DFT results

| crystal | space group | method | result |
|---|---|---|---|
| intermetallic Sc3RuGa2 | P4/mmm, no. 123 | r2SCAN | Sc 3d partial density of states at the Fermi level per eV per Sc atom 0.55; Ru 4d partial density of states at the Fermi level per eV per Ru atom 0.15; Ga 4s partial density of states at the Fermi level per eV per Ga atom 0.026; Ga 4p partial density of states at the Fermi level per eV per Ga atom 0.20 |
| VPt12Zn3 | P4/mmm | r2SCAN | V 3d partial density of states at the Fermi level per eV per V atom 1.44; Pt 5d partial density of states at the Fermi level per eV per Pt atom 0.82; Zn 3d partial density of states at the Fermi level per eV per Zn atom 0.014 |
| Hf2ZrNiPd3As4 | Pm, no. 6 | r2SCAN | Hf 5d partial density of states at the Fermi level per eV per Hf atom 0.12; Zr 4d partial density of states at the Fermi level per eV per Zr atom 0.13; Ni 3d partial density of states at the Fermi level per eV per Ni atom 0.14; Pd 4d partial density of states at the Fermi level per eV per Pd atom 0.053; As 4s partial density of states at the Fermi level per eV per As atom 0.003; As 4p partial density of states at the Fermi level per eV per As atom 0.058 |
| Li2UTi2Se6 | C2/m | r2SCAN | U 6d partial density of states at the Fermi level per eV per U atom 0.16; U 5f partial density of states at the Fermi level per eV per U atom 0.54; Ti 3d partial density of states at the Fermi level per eV per Ti atom 1.17; Se 4p partial density of states at the Fermi level per eV per Se atom 0.074 |
| Ti2Ru5GeB2 | P4/mbm | r2SCAN | Ti 3d partial density of states at the Fermi level per eV per Ti atom 0.43; Ru 4d partial density of states at the Fermi level per eV per Ru atom 0.57; Ge 4s partial density of states at the Fermi level per eV per Ge atom 0.006; Ge 4p partial density of states at the Fermi level per eV per Ge atom 0.11; B 2p partial density of states at the Fermi level per eV per B atom 0.079 |
| intermetallic ZrTc2 | P63/mmc, no. 194 | r2SCAN | Zr 4d partial density of states at the Fermi level per eV per Zr atom 0.65; Tc 4d partial density of states at the Fermi level per eV per Tc atom 0.92 |
| YPd4Pt | C2/m | r2SCAN | Y 4d partial density of states at the Fermi level per eV per Y atom 0.13; Pd 4d partial density of states at the Fermi level per eV per Pd atom 0.32; Pt 5d partial density of states at the Fermi level per eV per Pt atom 0.56 |
| TiRh3Zn2 | P4/mmm | r2SCAN | Ti 3d partial density of states at the Fermi level per eV per Ti atom 0.36; Rh 4d partial density of states at the Fermi level per eV per Rh atom 0.38; Zn 3d partial density of states at the Fermi level per eV per Zn atom 0.013 |